According to SG4, orthorhombic BaAsF in Cmcm, orthorhombic (+2% isotropic strain within the (001) plane) has a total energy per atom referenced to zero strain of 5.008 meV/atom and an average of the two in-plane principal stresses (tension taken as positive) of 1.883 GPa.

At the DFT-PBEsol level, stannite Cu2HgSiTe4 (+3% biaxial strain in (110), no Poisson relaxation) shows a total energy per atom referenced to zero strain of 18.27 meV/atom and an average of the two in-plane principal stresses (tension taken as positive) of 3.351 GPa.